Simulation summary

r²SCANh gives DyScS3 (Pnma) an optical dielectric constant of 6.79, a min ω_opt(Γ) of 27 cm^-1 and a max. Gamma-point phonon frequency (incl. LO/TO splitting) of 409 cm^-1.

r2SCAN predicts that Be1 Te4 Zn3 (P-43m, #215) has a compression modulus of 52 GPa.

r²SCAN+rVV10 gives Cu1 S3 Tm1 Zn1 (R3m, #160) a lattice contribution to the thermal conductivity along a at room temperature (Boltzmann transport, r2SCAN functional) of 7.07 W/m·K, a κL along b at room temperature (r2SCAN, phonon BTE) of 7.07 W/m·K, a lattice thermal conductivity κL in the c direction at room temperature from the phonon BTE with the r2SCAN functional of 4.12 W/m·K, a Λ50 at room temperature (phonon BTE, r2SCAN) of 78.6 nm, a mean κ_lat at room temperature with no phonon–isotope scattering (r2SCAN phonon BTE) of 6.15 W/m·K and a four-phonon scattering rate of heat-carrying phonons normalized to their total rate at room temperature (Boltzmann equation, r2SCAN functional) of 14.0 %.

r2SCAN gives Hf1 O6 Si2 (Pbcn, #60) an average volume per atom of 12.5 Å³/atom.

r2SCAN gives Li1 Sc1 Se2 (I4_1/amd, #141) (spin-unpolarized) a compression modulus of 55 GPa.

r2SCAN gives the (10-10) surface plane of B4 Mn1 (P6_3/mmc, #194) a γ_surf of 2.48 J m-2.

r2SCAN predicts that Al1 Bi1 S3 (Pnma, #62) has a crystallographic density Dx of 5.13 g cm⁻³, a formation energy with respect to competing phases of 13 meV/atom and a cohesive energy (E_coh) of 3.77 eV per atom.

r²SCAN+rVV10, an upper bound predicts that Ge7 P16 Se7 (Pm, #6) has an E_nonpolar − E_polar of 21.8 meV/atom.

HSE06, on the structure from r²SCAN, of the electrons alone, at long wavelengths gives Be1 Cd1 P4 Zn2 (P2_1, #4) a birefringence Δn calculated with HSE06 of 0.360 and a n_HSE06 of 3.488.

r2SCAN predicts that the (10-10) surface plane of Rh1 Ru3 Sc3 Sn1 (R-3m, #166) has a γ_surf of 2.27 J m-2.

HSE06 predicts that Ba2MgC6O6N6 (R-3) has a magnetization M of 0.00 Bohr magnetons per atom.

r²SCAN+U predicts that WO2 (C2/c) has a max. atomic moment of 0.97 μB and a saturation magnetic polarisation Js of 0.59 T.